Q: What does DFT (r2SCAN) give for the (001) surface of Ba2O(O2) (space group Pbcn)?
A: The ionization energy is 2.6 eV.

Q: What does DFT (r2SCAN) give for a (110)-oriented half-Heusler LiMgSb surface (space group #216)?
A: The ionization energy is 4.6 eV.

Task: estimate the r2SCAN+U result for NiTi7V7O24(PO4) (space group #1).
Answer: density 3.83 g/cm³ and energy above competing phases 84 meV/atom

Q: What does DFT (r2SCAN) give for a (0001)-oriented Sc3HfN surface (space group #166)?
A: The work function is 3.7 eV.